Calculations on orthorhombic NaNb2O5 in Cmmm with MACE-MPA-0 (machine-learned potential) yield a highest zone-centre vibration of the computed cell of 566.4 cm⁻¹.
Calculations on orthorhombic InBiGaAlSb4 in Ama2 with PET-OMAD-S (machine-learned potential) yield a highest zone-centre vibration of the computed cell of 285.9 cm⁻¹ and an energy relative to the I-4 order of -0.641 meV/atom.
With MACE-MPA-0 (machine-learned potential), we obtain for tetragonal CaPbHfTiO6 in P-42c a highest zone-centre vibration of the computed cell of 823.1 cm⁻¹ and an energy relative to the I-4 order of 9.529 meV/atom.
Calculations on monoclinic HfNbN2 in C2 with PET-MAD-S 1.6 (machine-learned potential) yield a highest zone-centre vibration of the computed cell of 581.5 cm⁻¹ and an energy relative to the C2/m order of 22.74 meV/atom.